Task: estimate the rev-vdW-DF2 result for Ru(chd)(CO)3 adsorbed on Ru(0001) precovered with 7.5 O per nm² (1.59 nm² cell, chd: 1,3-cyclohexadiene).
Answer: shortest bond from adsorbate Ru to surface Ru 2.67 Å, shortest bond from adsorbate C to surface Ru 1.95 Å, shortest bond from adsorbate O to surface Ru 2.18 Å, longest Ru-C bond length within the adsorbate 2.27 Å, longest C-C bond length within the adsorbate 1.53 Å and longest C-O bond length within the adsorbate 1.25 Å